DFT results

formula, space group, system, method, remark, result
ordered In0.125Al0.875N, Cm, "Pb substitutional on In, an ordered alloy", HSE06, -, "shortest Pb–N bond length, q = +1 2.09 angstrom; off-center displacement of Pb (charge state +1) 0.01 angstrom; shortest Pb–N bond length, q = 0 2.18 angstrom; off-center displacement of Pb (charge state 0) 0.07 angstrom; shortest Pb–N bond length, q = -1 2.22 angstrom; off-center displacement of Pb (charge state -1) 0.14 angstrom"
"a-InGaZnO4 (low density, 5.53 g/cc)", -, "Zn atom (bonded to 4 O; 3.97 Å from the defect) at an O vacancy (charge 0; the missing O was bonded to 1 Ga and 2 Zn; nearest metals Zn at 1.7 Å, Ga at 1.9 Å, Zn at 2.5 Å, Zn at 3.3 Å and Ga at 3.8 Å)", LAK on r²SCAN geometries, such values missed their lab check; a learned potential made the glass; it may ionize in a larger cell, ⁶⁷Zn quadrupole coupling C_Q (eQV_zz/h) -21.1 MHz
amorphous HfO2 with 6.7 OH per nm², -, "reaction O-H* + HfCp(NMe2)3 → O-Hf(NMe2)3* + CpH (HfCp(NMe2)3 = (cyclopentadienyl)tris(dimethylamido)hafnium), 1.19 nm² cell", HSE06-D3(BJ)//r²SCAN+rVV10, r2SCAN+rVV10 missed its lab check on barriers; a higher saddle may lie on the way; crowded by its periodic images; one patch of a glass that a learned potential made; other bonds change too, TS energy relative to separated reactants -0.61 eV
pair of neutral K and La atoms in vacuum, -, "lowest electronic state found, head-on collision, by centre-of-mass energy", scalar-relativistic MP2, not checked against measurements, minimum approach distance at an energy of 1000 eV 0.605 angstrom
"slab model of the orthorhombic Pca21 ZrO2 (011) surface (free-standing, 8 cation layers)", -, "polar axis c, with 3 H2O taken up on each face per 38 Å² cell", r²SCAN+rVV10, not checked against measurements, "bulk-normalized polar displacement at the slab center (component along the bulk polarization) 67 %; modulus of the in-plane polar displacement uIP (cations relative to anions, slab centre) 0.202 angstrom; mid-film polar displacement δz (cations relative to anions, z toward the positive face) 0.070 angstrom"
"zinc- and germanium-codoped wurtzite AlN, with 4.17% and 4.17% of cation sites occupied, respectively", -, "stress-free, one quasi-random Al44Zn2Ge2N48 cell", r2SCAN, -, vL along c at constant D 10.75 km/s
SO2(OH) + CF3 dissociation channel of the isolated CF3SO3H molecule, -, parent molecule: trifluoromethanesulfonic acid, CCSD(T)//ωB97X-D3(BJ), not checked against measurements, energy required to break the bond at T = 0 K 2.95 eV
"Cu(100) slab, initially bare, with Cl surface coverage of 7.9 atoms per square nanometre", -, 1.01 nm² cell, r²SCAN+rVV10, this method missed its lab check on level shifts, E_vac − EF 5.36 eV; Φ(modified) − Φ(unmodified) 0.76 eV
gas-phase dissociative ionization e⁻ + AcOnBu → CH3CH2CH2CH2OCO⁺ + CH3 + 2 e⁻, -, parent molecule: butyl acetate, r²SCAN-D4//ωB97X-D3(BJ), -, thermochemical threshold Eth(0 K) 10.59 eV
lone Pd adatom on a coherently strained 2 ML Pd overlayer on Ru(0001), -, -, RPBE, not checked against measurements; the added element's arrangement is assumed, minimum activation energy for surface diffusion by hopping 0.091 eV
elementary step cyclo[CH(O)CHCHCHCHCH]* → cyclo[CCH(O)CHCHCHCH]* + H* on the Mo(111) surface, -, -, RPBE//rev-vdW-DF2, -, activation energy from the adsorbed reactant 0.80 eV
rhombohedral aluminium trifluoride, -, O substitutional on F, r2SCAN, -, "Q_Bader(O), q = +1 -0.23 e; Q_Bader(O), q = 0 -0.89 e; Q_Bader(O), q = -1 -1.66 e"
OH-terminated amorphous SiO2 (4.1 OH nm⁻²), -, "etch step (*O)3SiF + PF3(g) → (*O)2SiF2 + *OPF2 (PF3 breaking the Si-O back bond), at the Si that starts bonded to F at 1.58, O at 1.60, O at 1.61 and O at 1.63 Å, whose 1.63 Å bond breaks, 1.45 nm² cell", r²SCAN+rVV10, "one patch of a glass that a learned potential made; one site of one small amorphous model; the reference surface relaxed to a lower form; the surface is metastable, as it has a lower form", "outward dipole moment of the cell with the products adsorbed, relative to the unreacted surface -0.16 e Å"
formation of Si(CH3)2(OC(CH3)(CHC(CH3)(O)))* and CH3* from Si(CH3)3(OC(CH3)(CHC(CH3)(O)))* on the Ir(111) slab, -, -, rev-vdW-DF2, this method missed its lab check, activation energy from the adsorbed reactant 1.18 eV; TS energy vs. gas-phase reactant -1.03 eV
Ge-alloyed polar Pca2₁ ZrO2 with Ge on 6.25% of cation sites, -, "(001) film at -3% biaxial strain, one quasi-random Zr30Ge2O64 cell, uniform polarization reversal with oxygen crossing the cation planes, through Pbcm", r²SCAN+rVV10, -, V/N_cation at the transition state 32.19 Å3; theoretical band gap Eg (at the transition state) 4.08 eV
D513 Ni2Al3(11-20) with one adsorbed F atom per cell, -, 135 Å² surface cell, r2SCAN, -, mean length of the Al–F bonds joining the added atoms to the substrate 1.87 angstrom
gas-phase reaction Ti(C5Me5)(OiPr)3 → Ti(C5Me5)H(OiPr)2 + Me2CO, -, -, ωB97M(2)//PBE0-D3(BJ), not checked against measurements, ΔrH(298 K) 187.4 kJ/mol
alpha-aluminum(III) oxide, R-3c, "Li interstitial, charge +1, no free-carrier scattering, 1e20 defects/cm³", HSE06 (partly with r²SCAN force constants) + T-matrix and Boltzmann transport, the same calculation in r2SCAN missed its lab check on dopants that give free carriers; the defect's scattering is probably a little low, average inverse relaxation time for phonon-defect scattering at 2 THz 0.10 ns⁻¹; average inverse relaxation time for phonon-defect scattering at 3 THz 0.51 ns⁻¹; average inverse relaxation time for phonon-defect scattering at 4 THz 1.7 ns⁻¹; average inverse relaxation time for phonon-defect scattering at 6 THz 16 ns⁻¹; average inverse relaxation time for phonon-defect scattering at 8 THz 70 ns⁻¹; average inverse relaxation time for phonon-defect scattering at 12 THz 110 ns⁻¹
"layered hexagonal AlN alloyed with Mg and Zr (12.5% and 12.5% of the cation sublattice, respectively), flat layers imposed", -, "stress-free, one quasi-random Al36Mg6Zr6N48 cell", r²SCAN+rVV10, not checked against measurements, cell length a 3.382 angstrom; unit-cell dimension along the c axis 4.273 angstrom
subsurface O migration toward the Si-terminated (112) surface of tetragonal-phase MoSi2, -, "1.2 O atoms/nm², from its most stable site 2.15 to 4.3 Å deep to that up to 2.15 Å deep", BEEF-vdW on rescaled rev-vdW-DF2 geometries, not checked against measurements, overall activation energy (no ZPE) 0.23 eV
2H-aluminium nitride, -, "complex of an O substitutional on N and a C substitutional on N, charge 0, atom: C with 4 Al at 1.88 to 1.90 Å, part of the defect", PBEsol ΔSCF on r²SCAN geometries, such values missed their lab check, C 1s core-level shift with respect to C_N in the -1 charge state 0.62 eV
zinc-blende boron nitride, -, "C substitutional on N, charge -1, atom: N with 4 B at 1.54 to 1.59 Å, 2.6 Å from the defect", HSE06 ΔSCF on r²SCAN geometries, such values missed their lab check, N 1s XPS chemical shift relative to the defect-free host -0.84 eV
gaseous CHClI, -, name: chloroiodomethyl radical, ωB97X-D3(BJ), -, Hirshfeld ρs(Cl) 0.17; Hirshfeld ρs(I) 0.14
Si dangling bond (backed by three O) with added H near the interface of SiO2 on Si(001) (model 3), -, 3.6 Å into the amorphous SiO2 from interface 2, r2SCAN, one site in one model; a lower structure may be missing; the same calculation in HSE06 missed its lab check, passivation energy relative to H2 molecules (negative if exothermic) with the Fermi level at Si midgap -1.88 eV